| crystal | system | method | remark | segregation energy from a substitutional site in bulk RuAl (negative if bound) (most stable site) [eV] |
|---|---|---|---|---|
| Si_Al at the Σ5 (310)[001] STGB of CsCl-type RuAl | one impurity atom per 0.84 nm² | r2SCAN | not checked against measurements | -0.28 |